First-principles data

- BaMgCuAs2 (space group I-4m2): DFT (PBEsol) resistivity times mean free path, ρλ (in the basal plane) 23.04 10⁻¹⁶ Ω m², resistivity times mean free path, ρλ (along c) 18.38 10⁻¹⁶ Ω m², Poisson's ratio (Hill average) 0.286, longitudinal speed of sound in a polycrystal 4.011 km/s, transverse speed of sound in a polycrystal 2.197 km/s, elastic Debye temperature 260.1 K
- BaIr (space group P6₃/mmc, No. 194): r2SCAN meta-GGA (remark: doubtful) resistivity times mean free path, ρλ (in the basal plane) 80.94 10⁻¹⁶ Ω m²
- LaTi2Ir2 (space group I4/mmm): DFT (PBEsol) resistivity times mean free path, ρλ (in the basal plane) 11.99 10⁻¹⁶ Ω m², resistivity times mean free path, ρλ (along c) 19.28 10⁻¹⁶ Ω m², Poisson's ratio (Hill average) 0.394, longitudinal speed of sound in a polycrystal 4.265 km/s, transverse speed of sound in a polycrystal 1.782 km/s, elastic Debye temperature 222.9 K
- Cu₂Rh (space group P-3m1, No. 164): DFT (PBEsol) resistivity times mean free path, ρλ (in the basal plane) 6.830 10⁻¹⁶ Ω m², resistivity times mean free path, ρλ (along c) 7.844 10⁻¹⁶ Ω m²
- AlCdPt₂ (space group P4/mmm, No. 123): DFT (PBEsol) resistivity times mean free path, ρλ (in the basal plane) 15.34 10⁻¹⁶ Ω m², resistivity times mean free path, ρλ (along c) 9.307 10⁻¹⁶ Ω m², Poisson's ratio (Hill average) 0.362, longitudinal speed of sound in a polycrystal 4.182 km/s, transverse speed of sound in a polycrystal 1.943 km/s, elastic Debye temperature 261.8 K
- CuRu₂Ti₃ (space group P4/mmm, No. 123): DFT (PBEsol) resistivity times mean free path, ρλ (in the basal plane) 10.49 10⁻¹⁶ Ω m², resistivity times mean free path, ρλ (along c) 17.53 10⁻¹⁶ Ω m², Poisson's ratio (Hill average) 0.313, longitudinal speed of sound in a polycrystal 6.187 km/s, transverse speed of sound in a polycrystal 3.227 km/s, elastic Debye temperature 445.1 K
- AlBaCu₂ (space group R3m, No. 160): r2SCAN meta-GGA resistivity times mean free path, ρλ (in the basal plane) 10.38 10⁻¹⁶ Ω m², resistivity times mean free path, ρλ (along c) 39.59 10⁻¹⁶ Ω m²
- GaNScY₂ (space group P4/mmm, No. 123): DFT (PBEsol) resistivity times mean free path, ρλ (in the basal plane) 20.93 10⁻¹⁶ Ω m², resistivity times mean free path, ρλ (along c) 21.93 10⁻¹⁶ Ω m², Poisson's ratio (Hill average) 0.206, longitudinal speed of sound in a polycrystal 6.191 km/s, transverse speed of sound in a polycrystal 3.769 km/s, elastic Debye temperature 462.6 K